Simulation summary

ZrCl4 on clean TiC(100), molecularly adsorbed at 0.82 per nm² by r2SCAN+rVV10 => closest bonding distance of adsorbate Cl to surface Ti 2.64 angstrom, closest bonding distance of adsorbate Zr to surface C 2.11 angstrom, largest change in Zr-Cl bond length on adsorption 0.133 angstrom